DFT results

compound, space group, case, method, remark, result
SrAu2SnSe4, I222, "Se vacancy, in the growth that favours it most", r2SCAN+rVV10 with HSE06 band edges, further charges may be stable, formation energy for E_F in the middle of the band gap 1.12 eV
B1 magnesium oxide, -, Ag in an interstitial position (Ag_i), DD-RSH-CAM, further charges may be stable, "ZPL position for electron capture by a center of charge +2 6.61 eV; lattice relaxation energy for electron capture by the +2 charge state 1.49 eV; mean phonon energy of the q → q − 1 electron-capture transition with q = +2 71 meV; classical energy barrier to non-radiative electron capture by the defect in charge state +2 4.40 eV; free-to-bound emission peak (radiative electron capture, initial q = +2) 5.12 eV; free-to-bound emission linewidth at 300 K (electron capture in charge state +2) 0.82 eV"
Cu4Gd4Rb2S9, "C2/m, no. 12", "(001) surface, top layer RbCuS, then S, from the bulk band edges", HSE06, -, electron affinity 2.69 eV
Ge2.222Si0.778N4, "P63/m, no. 176", random solid solution, HSE06, -, computed energy band gap 4.32 eV